{"formula": "Li5Sr4Ta7O24", "sg": "R3", "xc": "DFT (r2SCAN)", "magnetic moment per atom [μ_B/atom]": 0.00}